DFT results

1. TiMoSeTe3 [C2/m, no. 12], 2D form, 1 ML: DFT (LDA) density of states within about 0.2 eV of the Fermi energy 0.698 states/eV per atom
2. TiCu2Al [P63/mmc, no. 194]: optPBE-vdW density of states within about 0.2 eV of the Fermi energy 0.450 states/eV per atom
3. ScNi2Ge2 [I4/mmm, no. 139], (100)-oriented surface, 7.7 Å slab: DFT-r2SCAN density of states within about 0.2 eV of the Fermi energy 0.708 states/eV per atom
4. NiHfAs2 [P4/nmm, no. 129]: HISS density of states within about 0.2 eV of the Fermi energy 0.245 states/eV per atom
5. RhCu4Al5 [P4/m, no. 83], (101)-oriented surface, 10.9 Å slab: DFT-r2SCAN density of states within about 0.2 eV of the Fermi energy 0.302 states/eV per atom
6. In2Ga2BAs5 [R3m, no. 160]: v2-sregTM density of states within about 0.2 eV of the Fermi energy 0.033 states/eV per atom
7. RhAu8 [I4/mmm, no. 139]: r²SCAN-L density of states within about 0.2 eV of the Fermi energy 0.489 states/eV per atom
8. La2Rh2Au [Cmmm], (110) surface, 3.8 Å film: DFT-PBEsol density of states within about 0.2 eV of the Fermi energy 0.659 states/eV per atom
9. SrAu2Ga2Sn, (11-20)-oriented film, ~9 Å thick, outermost Au replaced by Cd: DFT-PBEsol density of states within about 0.2 eV of the Fermi energy 0.402 states/eV per atom
10. Hf2Nb2CN3 [P2/m]: DFT-r2SCAN density of states within about 0.2 eV of the Fermi energy 0.380 states/eV per atom
11. Ti3In [Pm-3m], (111) surface, 7.1 Å film: DFT-HSE06 density of states within about 0.2 eV of the Fermi energy 1.181 states/eV per atom
12. Ti3CoS6 [R-3, no. 148], (11-20)-oriented surface, 11.5 Å slab: DFT-HSE06 density of states within about 0.2 eV of the Fermi energy 0.346 states/eV per atom